Computed values

formula & symmetry & case & method & computed minimum direct band gap [eV] & experiment \\
\hline
Al2O6SnZn & No. 164 & -2% (0001) biaxial strain & B3LYP & 0.781 & - \\
cubic Ag2O & Pn-3m & - & HSEsol & 1.173 & band gap = 1.4 eV \\